compound	symmetry	case	theory	remark	binding-energy shift of the Ga 2p photoemission peak from its position in the defect-free material [eV]
ZnGaInO4	P2/m, #10	Al_Ga-Vac_O, Ga and Zn ordered in rows, charge 0, on the O site with 2 Ga at 1.88 to 2.15 Å and 2 Zn at 1.97 Å, atom: Ga with 4 O at 1.95 to 2.23 Å, 1.6 Å from the defect	PBEsol ΔSCF on r²SCAN geometries	such values missed their lab check, which had only other elements	-0.31